Calculated properties

When the reaction C4H7O* + H2O → butanal + OH* at a full inhibitor layer of butanal (bound by butanal → C4H7O* + ½ H2; 5.9 per nm²) on clean Mo(110) (1.54 nm² cell, gas at 10 Pa) is calculated with transition-state theory on r2SCAN+rVV10 (remark: this method missed its lab check on layers' densities and losses; a higher saddle may lie on the way; the loss may only thin the layer; the reference surface relaxed to a lower form), the log10 of the net rate per site in s⁻¹ at 150 °C, ignoring competing reactions is -3.7, the log10 of the net rate per site in s⁻¹ at 250 °C, ignoring competing reactions is -2.9, the log10 of the net rate per site in s⁻¹ at 350 °C, ignoring competing reactions is -2.3 and the log10 of the net rate per site in s⁻¹ at 450 °C, ignoring competing reactions is -1.9.
We ran transition-state theory on r2SCAN+rVV10 on the reaction PhSH → SPh* + H* (by S-H scission; PhSH = benzenethiol) on amorphous Al<sub>2</sub>O<sub>3</sub> surface with an OH density of 7.2 nm⁻² (1.11 nm² cell, gas at 10 Pa) (remark: this method missed its lab check on sticking probabilities; one patch of a glass that a learned potential made; the product can fall back, so it assumes a further step that takes 1 s; the slab has a lower form; with estimated vibrations) and found that its log10 of the net rate per site in s⁻¹ at 150 °C, ignoring competing reactions is -5.3, its log10 of the net rate per site in s⁻¹ at 250 °C, ignoring competing reactions is -7.2, its log10 of the net rate per site in s⁻¹ at 350 °C, ignoring competing reactions is -8.5 and its log10 of the net rate per site in s⁻¹ at 450 °C, ignoring competing reactions is -9.5.
When the reaction O-H* + MoCl5 → O-MoCl4* + HCl at a full inhibitor layer of 2,2,6,6-tetramethyl-3,5-heptanedione (enol) (bound by Hthd + OH* → C11H19O2* + H2O; 1.4 per nm²) on amorphous SiO<sub>2</sub> surface with an OH density of 4.1 nm⁻² (1.45 nm² cell, gas at 10 Pa) is calculated with transition-state theory on optB88-vdW//r2SCAN+rVV10 (remark: not checked against measurements; one patch of a glass that a learned potential made; the reference layer relaxed to a lower form; the slab has a lower form; with estimated vibrations), the log10 of the net rate per site in s⁻¹ at 250 °C, ignoring competing reactions is -4.1, the log10 of the net rate per site in s⁻¹ at 400 °C, ignoring competing reactions is -3.6 and the log10 of the net rate per site in s⁻¹ at 550 °C, ignoring competing reactions is -3.2.
We ran transition-state theory on optB88-vdW//r2SCAN+rVV10 on the reaction F* + HfCl4 → Cl* + HfFCl3 on TiN(111) capped with a complete F layer in place of the next N layer (0.93 nm² cell, gas at 10 Pa) (remark: r2SCAN+rVV10 missed its lab check on sticking probabilities) and found that its log10 of the net rate per site in s⁻¹ at 150 °C, ignoring competing reactions is -8.7, its log10 of the net rate per site in s⁻¹ at 250 °C, ignoring competing reactions is -7.1, its log10 of the net rate per site in s⁻¹ at 350 °C, ignoring competing reactions is -6.1 and its log10 of the net rate per site in s⁻¹ at 450 °C, ignoring competing reactions is -5.3.
When the reaction Ru(tmm)(CO)3 → Ru(tmm)(CO)2* + CO* (Ru(tmm)(CO)3 = tricarbonyl(trimethylenemethane)ruthenium) at a full inhibitor layer of butanethiol (bound by BuSH → C4H9* + S* + ½ H2; 2.7 per nm²) on bare W(110) (1.48 nm² cell, gas at 10 Pa) is calculated with transition-state theory on optB88-vdW//r2SCAN+rVV10 (remark: not checked against measurements; the inhibitors move aside, over an unknown barrier; the product can fall back, so it assumes a further step that takes 1 s; with estimated vibrations), the log10 of the net rate per site in s⁻¹ at 150 °C, ignoring competing reactions is -2.6, the log10 of the net rate per site in s⁻¹ at 250 °C, ignoring competing reactions is -5.2 and the log10 of the net rate per site in s⁻¹ at 350 °C, ignoring competing reactions is -7.1.
When the reaction [C4H9S]* + MoCl5 → Cl* + [C4H9S]MoCl4 at a full inhibitor layer of butanethiol (bound by BuSH + OH* → C4H9S* + H2O; 3.3 per nm²) on amorphous HfO<sub>2</sub> surface with an OH density of 6.7 nm⁻² (1.19 nm² cell, gas at 10 Pa) is calculated with transition-state theory on r2SCAN+rVV10 (remark: not checked against measurements; an unconfirmed saddle; in the adsorbed product the ligand only bridges to the surface; one patch of a glass that a learned potential made; the separated products may be too high; with estimated vibrations), the log10 of the net rate per site in s⁻¹ at 250 °C, ignoring competing reactions is 4.1, the log10 of the net rate per site in s⁻¹ at 400 °C, ignoring competing reactions is 4.1 and the log10 of the net rate per site in s⁻¹ at 550 °C, ignoring competing reactions is 4.0.
When the reaction AlCl3 → AlCl2* + Cl* at a full inhibitor layer of (dimethylamino)trimethylsilane (bound by SiMe3(NMe2) → SiC5H14N* + ½ H2; 1.9 per nm²) on bare Ru(0001) (1.57 nm² cell, gas at 10 Pa) is calculated with transition-state theory on r2SCAN+rVV10 (remark: not checked against measurements; from a constrained structure, not a true saddle; the inhibitors move aside, over an unknown barrier; the top may be a constrained point on the way into the layer; with estimated vibrations), the log10 of the net rate per site in s⁻¹ at 150 °C, ignoring competing reactions is -5.7, the log10 of the net rate per site in s⁻¹ at 250 °C, ignoring competing reactions is -2.1 and the log10 of the net rate per site in s⁻¹ at 350 °C, ignoring competing reactions is -0.9.
When the reaction Ru(tmm)(CO)3 → Ru(tmm)(CO)2* + CO* (Ru(tmm)(CO)3 = tricarbonyl(trimethylenemethane)ruthenium) at a full inhibitor layer of 2,2,6,6-tetramethyl-3,5-heptanedione (enol) (bound by Hthd → C11H19O2* + ½ H2; 1.3 per nm²) on clean Cu(111) (1.48 nm² cell, gas at 10 Pa) is calculated with transition-state theory on r2SCAN+rVV10 (remark: not checked against measurements; from a constrained structure, not a true saddle; the inhibitors move aside, over an unknown barrier; the product can fall back, so it assumes a further step that takes 1 s; the top may be a constrained point on the way into the layer; with estimated vibrations), the log10 of the net rate per site in s⁻¹ at 150 °C, ignoring competing reactions is -3.5, the log10 of the net rate per site in s⁻¹ at 250 °C, ignoring competing reactions is -5.3 and the log10 of the net rate per site in s⁻¹ at 350 °C, ignoring competing reactions is -6.5.
We ran transition-state theory on HSE06-D3(BJ)//r2SCAN+rVV10 on the reaction [C4H10O3Si]H* + Hf(NMe2)4 → [C4H10O3Si]Hf(NMe2)3* + HNMe2 (Hf(NMe2)4 = tetrakis(dimethylamido)hafnium) at a full inhibitor layer of butyltrihydroxysilane (bound by Si(nBu)(OH)3 + NH2* → SiC4H11O3* + NH3; 3.4 per nm²) on amorphous Si3N4 with 4.3 NH2 and 4.3 NH per nm² (1.16 nm² cell, gas at 10 Pa) (remark: not checked against measurements; its edge-sharing tetrahedra may be unusually reactive; one patch of a glass that a learned potential made; the slab has a lower form; with estimated vibrations) and found that its log10 of the net rate per site in s⁻¹ at 150 °C, ignoring competing reactions is -6.6, its log10 of the net rate per site in s⁻¹ at 250 °C, ignoring competing reactions is -6.7 and its log10 of the net rate per site in s⁻¹ at 350 °C, ignoring competing reactions is -6.7.